Simulation summary

When Pt2NiIn in I4/mmm, No. 139 is calculated with r2SCAN, the 400–700 nm absorption cross section per volume of a sphere in water in the small-particle limit is 16 μm²/μm³ and the 700–1350 nm absorption cross section per volume of a sphere in water in the small-particle limit is 5.3 μm²/μm³.